DFT results

Calculations on cubic perovskite strontium hafnate with DFT (r2SCAN) (remark: has imaginary modes) yield an optical dielectric constant of 4.06, a refr. index of 2.02, a refractive index anisotropy (Δn) of 0.000, a sub-bandgap reflectance of 0.113, an electronic contribution to the polarizability of 8.43 Å³ per formula unit and a maximum polar-mode LO frequency ω_LO of 758 1/cm.

Calculations on monoclinic aluminium niobate (AlNbO4) (C2/m) with DFT (r2SCAN) yield an optical dielectric constant of 3.94, an ionic permittivity of 8.72, a refr. index of 1.98, a refractive index anisotropy (Δn) of 0.045, a sub-bandgap reflectance of 0.109 and an electronic contribution to the polarizability of 8.35 Å³ per formula unit.

Calculations on LaBiO2S (P21/m) with hybrid DFT (HSE06) yield an optical dielectric constant of 5.61, a refr. index of 2.37, a refractive index anisotropy (Δn) of 0.115, a sub-bandgap reflectance of 0.165 and an electronic contribution to the polarizability of 14.7 Å³ per formula unit.

Calculations on rhombohedral potassium hexahydroxostannate (K2Sn(OH)6) (R-3) with DFT (r2SCAN) yield an optical dielectric constant of 2.61, an ionic permittivity of 3.85, a refr. index of 1.62, a refractive index anisotropy (Δn) of 0.026, a sub-bandgap reflectance of 0.055 and an electronic contribution to the polarizability of 13.0 Å³ per formula unit.

Calculations on triclinic BaAu2SiSe3S (P1) with r2SCAN and r2SCAN+rVV10 yield an optical dielectric constant of 6.60, an ionic permittivity of 5.83, a refr. index of 2.57, a refractive index anisotropy (Δn) of 0.281, a sub-bandgap reflectance of 0.193 and an electronic contribution to the polarizability of 32.6 Å³ per formula unit.

Calculations on monoclinic Sr2SiSe4 (P21/m) with r2SCAN and r2SCAN+rVV10 (remark: has imaginary modes) yield an optical dielectric constant of 5.13, a refr. index of 2.27, a refractive index anisotropy (Δn) of 0.027, a sub-bandgap reflectance of 0.150, an electronic contribution to the polarizability of 26.6 Å³ per formula unit and a maximum polar-mode LO frequency ω_LO of 459 1/cm.

Calculations on PuOF (P4/nmm) with r2SCAN and HSE06 yield an optical dielectric constant of 3.73, an ionic permittivity of 8.94, a refr. index of 1.93, a refractive index anisotropy (Δn) of 0.116, a sub-bandgap reflectance of 0.101 and an electronic contribution to the polarizability of 5.15 Å³ per formula unit.

With hybrid DFT (HSE06), we obtain for Ga2SnO4 (Ama2) an optical dielectric constant of 3.74, a refr. index of 1.93, a refractive index anisotropy (Δn) of 0.078, a sub-bandgap reflectance of 0.101 and an electronic contribution to the polarizability of 11.9 Å³ per formula unit.

Calculations on monoclinic HgBeTe2 (Cm) with hybrid DFT (HSE06) yield an optical dielectric constant of 8.83, a refr. index of 2.97, a refractive index anisotropy (Δn) of 0.133, a sub-bandgap reflectance of 0.246 and an electronic contribution to the polarizability of 19.2 Å³ per formula unit.

Calculations on orthorhombic Mg2AsN3 (Cmc21) with DFT (r2SCAN) yield an optical dielectric constant of 4.41, an ionic permittivity of 4.25, a refr. index of 2.10, a refractive index anisotropy (Δn) of 0.069, a sub-bandgap reflectance of 0.126 and an electronic contribution to the polarizability of 9.12 Å³ per formula unit.

With r2SCAN+U and HSE06, we obtain for triclinic CoTi(PO4)2 (P-1) an optical dielectric constant of 3.39, an ionic permittivity of 6.46, a refr. index of 1.84, a refractive index anisotropy (Δn) of 0.042, a sub-bandgap reflectance of 0.088 and an electronic contribution to the polarizability of 14.8 Å³ per formula unit.

With r2SCAN+U and HSE06, we obtain for tetragonal Sr4Mn3O8Cl2 (I4/mmm) an optical dielectric constant of 4.70, an ionic permittivity of 13.7, a refr. index of 2.17, a refractive index anisotropy (Δn) of 0.081, a sub-bandgap reflectance of 0.136 and an electronic contribution to the polarizability of 31.8 Å³ per formula unit.

Calculations on tetragonal diindium tritelluride (In2Te3) (I41md) with hybrid DFT (HSE06) yield an optical dielectric constant of 6.38, a refr. index of 2.53, a refractive index anisotropy (Δn) of 0.097, a sub-bandgap reflectance of 0.187 and an electronic contribution to the polarizability of 31.0 Å³ per formula unit.

Calculations on monoclinic Ca2GaVO6 (P21/c) with hybrid DFT (HSE06) yield an optical dielectric constant of 5.15, a refr. index of 2.27, a refractive index anisotropy (Δn) of 0.019, a sub-bandgap reflectance of 0.151 and an electronic contribution to the polarizability of 14.8 Å³ per formula unit.

Calculations on monoclinic CaNi2O4 (C2/c) with r2SCAN+U and HSE06 yield an optical dielectric constant of 5.72, an ionic permittivity of 9.20, a refr. index of 2.39, a refractive index anisotropy (Δn) of 0.283, a sub-bandgap reflectance of 0.168 and an electronic contribution to the polarizability of 11.3 Å³ per formula unit.

Calculations on cubic Na4Al3Ge3O12Br (P-43n) with DFT (r2SCAN) yield an optical dielectric constant of 2.38, an ionic permittivity of 2.74, a refr. index of 1.54, a refractive index anisotropy (Δn) of 0.000, a sub-bandgap reflectance of 0.045 and an electronic contribution to the polarizability of 28.2 Å³ per formula unit.